crystal; space group; theory; remark; mixing energy relative to Sr2CaSnTe4 and Sr2CaSnSe4 in the P2/m structure [meV per atom]
Sr2CaSnTe2Se2; P2/m; rSCAN; doubtful: it includes the strain energy of another functional's geometry; 48.67